Computed values

We ran r²SCAN on SrPd4Sb2 [P42/mnm] (remark: metallic, and in good metals electrons carry most of the heat) and found that its bulk over shear modulus is 3.08, its longitudinal sound speed is 4.14 km/s, its transverse sound speed is 1.97 km/s, its mean sound speed is 2.22 km/s, its Debye temperature is 242 K and its minimum lattice thermal conductivity is 0.61 W/(m K).

We ran r²SCAN on rhombohedral PdBa4O6 [R-3c, rhombohedral] and found that its bulk over shear modulus is 2.14, its longitudinal sound speed is 4.59 km/s, its transverse sound speed is 2.46 km/s, its mean sound speed is 2.75 km/s, its Debye temperature is 316 K and its minimum lattice thermal conductivity is 0.79 W/(m K).

When triclinic CrCaP2O7 [P-1, triclinic] is calculated with r2SCAN+U, the bulk over shear modulus is 1.83, the longitudinal sound speed is 5.86 km/s, the transverse sound speed is 3.29 km/s, the mean sound speed is 3.66 km/s, the Debye temperature is 478 K and the minimum lattice thermal conductivity is 1.3 W/(m K).

We ran r²SCAN on hexagonal GeVS2 [P63/mmc, hexagonal] (remark: metallic, and in good metals electrons carry most of the heat) and found that its bulk over shear modulus is 1.92, its longitudinal sound speed is 5.61 km/s, its transverse sound speed is 3.11 km/s, its mean sound speed is 3.46 km/s, its Debye temperature is 397 K and its minimum lattice thermal conductivity is 0.98 W/(m K).

When orthorhombic ZnCs3I5 [Pnma, orthorhombic] is calculated with r2SCAN+rVV10, the bulk over shear modulus is 1.96, the longitudinal sound speed is 2.15 km/s, the transverse sound speed is 1.19 km/s, the mean sound speed is 1.32 km/s, the Debye temperature is 110 K and the minimum lattice thermal conductivity is 0.20 W/(m K).

We ran r²SCAN on triclinic Nb2TaMg2O8 [P-1, triclinic] and found that its bulk over shear modulus is 2.01, its longitudinal sound speed is 6.90 km/s, its transverse sound speed is 3.77 km/s, its mean sound speed is 4.21 km/s, its Debye temperature is 559 K and its minimum lattice thermal conductivity is 1.6 W/(m K).

We ran r²SCAN on hexagonal In3Pt2RhY3 [P-62m, hexagonal] (remark: metallic, and in good metals electrons carry most of the heat) and found that its bulk over shear modulus is 3.37, its longitudinal sound speed is 3.99 km/s, its transverse sound speed is 1.84 km/s, its mean sound speed is 2.07 km/s, its Debye temperature is 222 K and its minimum lattice thermal conductivity is 0.55 W/(m K).

When orthorhombic GaAu4 [Cmmm, orthorhombic] is calculated with r²SCAN (remark: metallic, and in good metals electrons carry most of the heat), the bulk over shear modulus is 7.87, the longitudinal sound speed is 3.03 km/s, the transverse sound speed is 1.00 km/s, the mean sound speed is 1.14 km/s, the Debye temperature is 128 K and the minimum lattice thermal conductivity is 0.40 W/(m K).

When orthorhombic In6MgLa5 [Immm, orthorhombic] is calculated with r²SCAN (remark: metallic, and in good metals electrons carry most of the heat), the bulk over shear modulus is 2.54, the longitudinal sound speed is 3.35 km/s, the transverse sound speed is 1.70 km/s, the mean sound speed is 1.91 km/s, the Debye temperature is 184 K and the minimum lattice thermal conductivity is 0.39 W/(m K).

We ran r2SCAN+rVV10 on hexagonal Y2AsTe [P63/mmc, hexagonal] (remark: metallic, and in good metals electrons carry most of the heat) and found that its bulk over shear modulus is 1.57, its longitudinal sound speed is 4.88 km/s, its transverse sound speed is 2.87 km/s, its mean sound speed is 3.18 km/s, its Debye temperature is 316 K and its minimum lattice thermal conductivity is 0.66 W/(m K).

When NaBeAs [P63/mmc] is calculated with r²SCAN, the bulk over shear modulus is 1.28, the longitudinal sound speed is 5.56 km/s, the transverse sound speed is 3.44 km/s, the mean sound speed is 3.80 km/s, the Debye temperature is 426 K and the minimum lattice thermal conductivity is 0.98 W/(m K).

We ran r2SCAN+rVV10 on monoclinic GaCuTeSe [Cc, monoclinic] and found that its bulk over shear modulus is 2.15, its longitudinal sound speed is 4.23 km/s, its transverse sound speed is 2.27 km/s, its mean sound speed is 2.53 km/s, its Debye temperature is 261 K and its minimum lattice thermal conductivity is 0.58 W/(m K).

We ran r²SCAN on orthorhombic Ga4Ag4La3 [Immm, orthorhombic] (remark: metallic, and in good metals electrons carry most of the heat) and found that its bulk over shear modulus is 2.92, its longitudinal sound speed is 3.70 km/s, its transverse sound speed is 1.79 km/s, its mean sound speed is 2.02 km/s, its Debye temperature is 211 K and its minimum lattice thermal conductivity is 0.50 W/(m K).

We ran r2SCAN+U on monoclinic GeV3O9 [Cc, monoclinic] and found that its bulk over shear modulus is 1.58, its longitudinal sound speed is 5.39 km/s, its transverse sound speed is 3.16 km/s, its mean sound speed is 3.50 km/s, its Debye temperature is 427 K and its minimum lattice thermal conductivity is 1.1 W/(m K).

We ran r²SCAN on Y2Ni2Ge [C2/c] (remark: metallic, and in good metals electrons carry most of the heat) and found that its bulk over shear modulus is 2.67, its longitudinal sound speed is 4.78 km/s, its transverse sound speed is 2.39 km/s, its mean sound speed is 2.68 km/s, its Debye temperature is 304 K and its minimum lattice thermal conductivity is 0.77 W/(m K).

When hexagonal Al3NiZr3Ge2 [P-62m, hexagonal] is calculated with r²SCAN (remark: metallic, and in good metals electrons carry most of the heat), the bulk over shear modulus is 1.89, the longitudinal sound speed is 6.08 km/s, the transverse sound speed is 3.39 km/s, the mean sound speed is 3.77 km/s, the Debye temperature is 438 K and the minimum lattice thermal conductivity is 1.1 W/(m K).

We ran r²SCAN on double perovskite IrSm2LiO6 and found that its bulk over shear modulus is 2.18, its longitudinal sound speed is 5.02 km/s, its transverse sound speed is 2.68 km/s, its mean sound speed is 2.99 km/s, its Debye temperature is 392 K and its minimum lattice thermal conductivity is 1.1 W/(m K).

When LaPd4Ga [Cmmm] is calculated with r²SCAN (remark: metallic, and in good metals electrons carry most of the heat), the bulk over shear modulus is 3.01, the longitudinal sound speed is 4.46 km/s, the transverse sound speed is 2.14 km/s, the mean sound speed is 2.40 km/s, the Debye temperature is 272 K and the minimum lattice thermal conductivity is 0.70 W/(m K).

We ran r²SCAN on SrLaPt2In4 [Amm2] (remark: metallic, and in good metals electrons carry most of the heat) and found that its bulk over shear modulus is 2.55, its longitudinal sound speed is 3.44 km/s, its transverse sound speed is 1.75 km/s, its mean sound speed is 1.96 km/s, its Debye temperature is 202 K and its minimum lattice thermal conductivity is 0.46 W/(m K).

When brownmillerite FeMnCa2O5 is calculated with r2SCAN+U, the bulk over shear modulus is 2.25, the longitudinal sound speed is 7.24 km/s, the transverse sound speed is 3.82 km/s, the mean sound speed is 4.27 km/s, the Debye temperature is 551 K and the minimum lattice thermal conductivity is 1.6 W/(m K).

We ran r2SCAN+rVV10 on trigonal ordered HfTe0.5Se1.5 [P-3m1, trigonal] and found that its bulk over shear modulus is 1.39, its longitudinal sound speed is 2.90 km/s, its transverse sound speed is 1.75 km/s, its mean sound speed is 1.94 km/s, its Debye temperature is 193 K and its minimum lattice thermal conductivity is 0.40 W/(m K).

We ran r²SCAN on orthorhombic MoNb5 [Cmmm, orthorhombic] (remark: metallic, and in good metals electrons carry most of the heat) and found that its bulk over shear modulus is 8.71, its longitudinal sound speed is 4.94 km/s, its transverse sound speed is 1.56 km/s, its mean sound speed is 1.78 km/s, its Debye temperature is 203 K and its minimum lattice thermal conductivity is 0.66 W/(m K).

When tetragonal SnRhNiLaSb [P4/nmm, tetragonal] is calculated with r²SCAN (remark: metallic, and in good metals electrons carry most of the heat), the bulk over shear modulus is 2.95, the longitudinal sound speed is 4.29 km/s, the transverse sound speed is 2.08 km/s, the mean sound speed is 2.33 km/s, the Debye temperature is 252 K and the minimum lattice thermal conductivity is 0.62 W/(m K).

We ran r2SCAN+U on tetragonal CrHoO4 [I41/a, tetragonal] and found that its bulk over shear modulus is 2.53, its longitudinal sound speed is 6.11 km/s, its transverse sound speed is 3.11 km/s, its mean sound speed is 3.48 km/s, its Debye temperature is 459 K and its minimum lattice thermal conductivity is 1.3 W/(m K).